According to LDA, B2 CoFe has a magnetic moment of 2.17 μB per atom. When it is measured, the saturation moment per atom is 2.35 μB (CsCl type (B2), atomically ordered). At the GFN1-xTB (tight binding) level, ordered Ga0.5Al0.5P (No. 156) (+1.5% uniaxial strain parallel to [11-20]) shows a volume of 22.1 Å³ per atom. At the GGA-PBE level, ordered Hf0.5Ti0.5O2 (No. 119) shows a lattice constant a of 3.907 Å, a lattice constant c of 10.17 Å, a density of 6.213 g/cm³ and a mean distance to the nearest neighbour of 1.995 Å. In experiments on Hf0.5Ti0.5O2 (Pbcn), the density is 7.21 g/cm³. At the GGA-PBE level, PtAg3 (No. 221) shows a bulk modulus of 122 GPa. According to MACE-MPA-0 (machine-learned potential), ordered PbS0.2Te0.8 (No. 139) (+1% biaxial strain parallel to (001)) has an energy relative to the unstrained cell of 2.012 meV/atom and a mean in-plane stress, positive in tension of 0.922 GPa. According to MACE-MPA-0 (machine-learned potential), Ni3Al (No. 225) has a lowest optical phonon at the zone centre (negative if imaginary) of 173.8 cm⁻¹. According to GGA-PBE, Na2TeO4 (No. 70) has an elastic Debye temperature of 274.6 K. According to MACE-MPA-0 (machine-learned potential), Ti3SSe5 (No. 156) (remark: doubtful: it includes the strain energy of another functional's geometry) has a formation energy of -1.11 eV per atom. At the vdW-DF level, TaRuIrCo (No. 47) (remark: doubtful: it includes the strain energy of another functional's geometry) shows a formation energy of -0.38 eV per atom. At the GGA-PBEsol level, In2Ga5N7 (No. 119) (-1.6% biaxial strain parallel to (001)) shows a lattice constant a of 3.215 Å, a lattice constant c of 33.24 Å, a density of 6.539 g/cm³, a mean distance to the nearest neighbour of 1.975 Å, a shortest distance from Ga to its first shell of neighbours of 1.946 Å and a longest distance from Ga to its first shell of neighbours of 1.955 Å. According to GGA-PBE, ordered Sn0.125Si0.875C (No. 156) (-1.6% biaxial strain parallel to (0001)) has a volume of 10.9 Å³ per atom. At the GGA-PBE level, an isolated sheet of AgBiCl4 (uniaxial ε = +4% along the shortest lattice translation) shows a calculated band gap of 1.53 eV.